H/Cu(100) (single adatom) | PBEsol (remark: not checked against measurements) | E_ad, free-atom reference (negative for exothermic adsorption) -2.686 eV
fcc Cu(111)–C11b MoSi2(110) contact, layers bottom-up, 3:1 surface cells, max. strain 1.7%, close-packed directions parallel | RPBE (remark: the same calculation in r2SCAN missed its lab check; an idealized interface) | W_a for MoSi2 over Cu 2.22 J/m²
initially bare Si0.5Ge0.5(100), with buckled dimers (p(2×2)), after adsorbing 16.3 F per nm², reaction 1/2 F2(g) → F(surface), 1.23 nm² surface cell | RPBE//r2SCAN+rVV10 (remark: r2SCAN+rVV10 missed its lab check on metals; a rebuilt layer, which a real surface needn't reach; one random arrangement of the alloy) | mean ΔE_rxn from zero up to this coverage -3.89 eV | coverage-averaged reaction energy, 13.1 nm⁻² → this coverage -3.78 eV
silicon (Si), Zn–vacancy pair, charge -1, spin 1/2, about Cs symmetry, nucleus: Si with 3 Si at 2.36 to 2.41 Å and 1 Zn at 2.76 Å, 3.62 Å from the atom with the most spin, mean of 2 alike | HSE06 | net unpaired spin inside the atomic Voronoi polyhedron 0.053 electrons | N_s↑ − N_s↓ in the atom's PAW sphere 0.007 electrons | integrated p spin density inside the atomic PAW sphere 0.018 electrons
electron-attachment-induced cleavage of vapor-phase ScF2 into neutral ScF and the atomic fluorine anion | r2SCAN-D4//ωB97X-D3(BJ) (remark: not checked against measurements) | thermochemical threshold at 0 K 3.31 eV
gaseous SeBr, name: selenium monobromide | ωB97M-V//ωB97X-D3(BJ) | proportion of Se 4p character in the extra electron's orbital in the optimised anion structure 89 % | proportion of Br 4p character in the extra electron's orbital in the optimised anion structure 10 % | r_rms (added-electron orbital, anion at its optimized geometry) 1.7 Å
rutile TiO2 with 2 Ga for Ti and 2 Sb for Ti in 8 formula units, lowest arrangement found, stress-free, space group Cmmm, the ideal rutile cell's axes a ≤ b | LDA (remark: the same calculation in r2SCAN+rVV10 missed its lab check; undoped rutile TiO2 comes out much too soft) | soft-mode frequency along the a axis 249 1/cm | soft-mode frequency ω_s in the b direction 249 1/cm | soft-mode frequency (E ∥ c) 123 1/cm | proportion of the ionic dielectric response along a arising from the soft phonon 0.44 | fraction of the b-axis ionic permittivity due to the soft mode 0.44 | fractional soft-mode contribution to ε_ion along c 0.67
amorphous In-Ga-Zn-O (In:Ga:Zn = 1:1:2), O atom (bonded to 2 In and 2 Zn at 1.91 to 2.30 Å), quenched structure 6, no defects | r²SCAN (remark: such values missed their lab check; a learned potential made the glass) | nuclear quadrupole coupling constant C_Q of ¹⁷O -1.97 MHz | asymmetry parameter of the nuclear quadrupole interaction 0.69
gas-phase reaction SiPh(OMe)3 + NH3 → Si(NH2)(OMe)3 + C6H6 | ωB97M-V//PBE0-D3(BJ) (remark: not checked against measurements) | reaction enthalpy change, ΔH_rxn (298 K) -58.6 kJ mol⁻¹ | Gibbs free energy of reaction at 298 K and 1 bar -62 kJ mol⁻¹ | Gibbs free energy of reaction at 500 K and 1 bar -66 kJ mol⁻¹ | Gibbs free energy of reaction at 700 K and 1 bar -70 kJ mol⁻¹
rutile TiO2 with 4 interstitial H and 1 Ti vacancy in 16 formula units, lowest-energy configuration in the search, zero-stress geometry, symmetry C2/m | LDA (remark: not checked against measurements) | computed band gap 1.96 eV
thermal Ru ALD (Ru(acac)2(CO)2 + Al(CH3)3) on Ru(0001), doses: 10 Pa for 2 s then 100 Pa for 10 s, with 5 s purges, acac: acetylacetonate | a mean-field microkinetic model on r2SCAN+rVV10//rev-vdW-DF2 (worse than guessing on published processes) (remark: this model missed its lab check; the model has no sink for the precursor's carbon, so any that stays limits growth; no growth of Ru, with solid C favoured; that may be false, as this functional puts deposition too far uphill; not yet steady) | net Ru atom uptake per ALD cycle at 300 °C 0.00 atoms/nm²
dissociation of HfF(NH3)⁻ into Hf(NH3) and F⁻ in the gas phase | ωB97M-V//ωB97X-D3(BJ) (remark: not checked against measurements; a ground state's spin is unsure; more diffuse functions might bind the anion more) | E_diss at 0 K 3.88 eV